Q: What does r²SCAN give for pyrite-type PtSb2?
A: The mean Bader charge (Pt) is -0.88 e and the mean Bader charge (Sb) is 0.44 e.

Q: What does r²SCAN give for B2MgRu2 in P4/mbm?
A: The bulk modulus is 233 GPa.

Q: What does r²SCAN give for ordered Cs0.2Rb0.8F in C2/m?
A: The electron effective mass is 0.47 m_e.

Q: What does r²SCAN give for CuPtTaZn in F-43m?
A: The states at Fermi level with spin-orbit coupling is 0.24 per eV per atom and the cohesive energy with spin-orbit coupling is 4.85 eV/atom.

Q: What does r2SCAN+U+rVV10 give for F3FeH9N3 in P2_1/c?
A: The volume is 8 Å³/atom.

Task: estimate the r²SCAN result for CaNbO8P2 in C2/m.
Answer: volume 13 Å³/atom

Q: What does r²SCAN give for Mg3NP in R-3c?
A: The gap slope with pressure is -4.2 meV/GPa, the theoretical gap slope with log volume is 0.41 eV, the theoretical least direct gap slope with log volume is 0.41 eV and the hydrostatic bulk modulus is 97.4 GPa.

Q: What does r²SCAN give for Au2Ba4Pt in C2/m?
A: The states at the Fermi level is 0.47 per eV per atom.

Q: What does r2SCAN+rVV10 give for C24H26N8 in P-1?
A: The volume is 9 Å³/atom.

Task: estimate the r2SCAN+rVV10 result for Br8Cd3Ge in R-3m.
Answer: electron mass (in the ab plane) 0.32 m_e and electron mass (along c) 0.36 m_e

Task: estimate the r²SCAN result for Al3Cu4La2Zn in P-4m2.
Answer: mean Bader basin volume (La) 22.3 Å³, mean Bader basin volume (Cu) 21.6 Å³, mean Bader basin volume (Zn) 16.7 Å³ and mean Bader basin volume (Al) 12.7 Å³

Q: What does r²SCAN give for Li2S2O7 in Pnma?
A: The mean Bader charge (Li) is 0.92 e, the mean Bader charge (S) is 4.01 e and the mean Bader charge (O) is -1.41 e.

Task: estimate the r2SCAN+U shifted to the HSE06 gap result for F6Mg2V in P4_2/mnm.
Answer: refractive index at 589 nm (across c) 1.44 and refractive index at 589 nm (along c) 1.45

Q: What does r²SCAN give for CuS2V in P6_3/mmc (remark: With all its spins parallel, the crystal lies 31 meV per spin above this order in r2SCAN, which is far less than in the model. So its spins don't follow the model, and none of these values can be relied on)?
A: The mean spins with what they induce (V) is 0.67 μB.

Q: What does r²SCAN give for Sc4CoAl3 in P4/mmm?
A: The interband ε2 (0.5 eV) is 21, the interband ε2 (0.75 eV) is 26, the interband ε2 (1 eV) is 22, the interband ε2 (1.25 eV) is 21, the interband ε2 (1.5 eV) is 29 and the interband ε2 (2 eV) is 23.

Q: What does r2SCAN+rVV10 give for HgAl2GeI8 in C2/m?
A: The volume is 41 Å³/atom.

Q: What does r²SCAN give for FeMoV6 in Cmmm?
A: The nearest neighbours (V–Fe) is 2.54 Å, the nearest neighbours (V–V) is 2.55 Å and the nearest neighbours (V–Mo) is 2.56 Å.

When S3Tm2 (cubic) is measured, the band gap is 2.43 eV.
Q: What does r²SCAN give for δ-S3Tm2 in P2_1/m (remark: 4f levels left out)?
A: The theoretical band gap is 1.8 eV.

Q: What does r²SCAN give for F8HgPb2Sr in Pmmm?
A: The formation energy is -2.7 eV/atom.

Task: estimate the r²SCAN result for InIr2Ti6 in C2/m.
Answer: states at the Fermi level 0.69 per eV per atom

Q: What does r2SCAN+rVV10 shifted to the HSE06 gap give for CrF2S6 in C2/m?
A: The theoretical onset above band gap is 0.08 eV, the onset of direct absorption at 10 per μm is 2.69 eV, the direct absorption at 589 nm is 0.00 per μm and the efficiency of an ideal solar cell 0.5 μm thick by direct absorption is 16.6 %.

Task: estimate the HSE06 result for MgS6Ta3 in P6_322.
Answer: theoretical band gap with spin-orbit coupling 0.00 eV

Task: estimate the r²SCAN result for Mg4Pd3 in R-3.
Answer: plasma frequency 5.97 eV, rms Fermi velocity 8.42 ×10⁵ m/s, resistivity times mean free path 12.1 ×10⁻¹⁶ Ω m², lowest plasma frequency 5.91 eV, highest plasma frequency 6.11 eV and resistivity times mean free path along best axis 11.7 ×10⁻¹⁶ Ω m²

Q: What does r2SCAN shifted to the HSE06 gap give for Bi15O48Ti12Y in P1?
A: The onset of direct absorption at 1 per μm is 4.20 eV, the theoretical onset above band gap is 0.46 eV, the onset of direct absorption at 10 per μm is 4.62 eV, the direct absorption at 589 nm is 0.00 per μm and the efficiency of an ideal solar cell 0.5 μm thick by direct absorption is 0.0 %.

Q: What does HSE06 give for AsBeK in Pnma?
A: The theoretical least direct gap is 2.29 eV and the theoretical band gap with spin-orbit coupling is 2.28 eV.

Q: What does r2SCAN+U shifted to the HSE06 gap give for AsFeNi2O6 in R3?
A: The onset of direct absorption at 1 per μm is 3.11 eV, the theoretical onset above band gap is 0.02 eV, the onset of direct absorption at 10 per μm is 3.36 eV, the direct absorption at 589 nm is 0.00 per μm and the efficiency of an ideal solar cell 0.5 μm thick by direct absorption is 3.3 %.

Task: estimate the r2SCAN + spin-orbit coupling result for α-HfIN.
Answer: valence spin splitting 0.00 meV, valence spin splitting coefficient α 0.00 eV Å, conduction spin splitting 0.00 meV and conduction spin splitting coefficient α 0.00 eV Å

Task: estimate the r2SCAN+rVV10 result for K6HgSe4 in P63mc.
Answer: mean Bader basin volume (K) 22.9 Å³, mean Bader basin volume (Hg) 25.7 Å³ and mean Bader basin volume (Se) 46.0 Å³

Q: What does r2SCAN+rVV10 give for C8H12CdN6O4S2 in P2_1/c?
A: The elastic constant (C44) is 8.1 GPa, the elastic constant (C55) is 10.8 GPa, the elastic constant (C66) is 4.4 GPa, the elastic constant (C15) is -1.3 GPa, the elastic constant (C25) is -0.7 GPa and the elastic constant (C35) is -5.6 GPa.

Task: estimate the r²SCAN result for Cl2Gd2O7Ta2 in C2/m.
Answer: hole mass (along b) 2.3 m_e, hole mass (at 19° from [10−1]) 3.2 m_e and hole mass (at 25° from [101]) 9.5 m_e

Q: What does r2SCAN+rVV10 give for BClSe in C2/m?
A: The electron density of states mass is 2.4 m_e, the effective density of conduction states at 300 K is 9.5e+19 per cm³, the distance to the next conduction band is 0.66 eV, the hole mass is 1.1 m_e, the hole density of states mass is 3.2 m_e and the effective density of valence states at 300 K is 1.4e+20 per cm³.

Q: What does r²SCAN give for Cs3F6Ru in C2/m?
A: The electrons per atom (filled shells, Cs 5p) is 5.9, the band centre from the valence band top (filled shells, Cs 5p) is -8.74 eV, the electrons per atom (filled shells, Ru 4d) is 6.0, the band centre from the valence band top (filled shells, Ru 4d) is -2.33 eV, the electrons per atom (filled shells, F 2p) is 5.7 and the band centre from the valence band top (filled shells, F 2p) is -5.12 eV.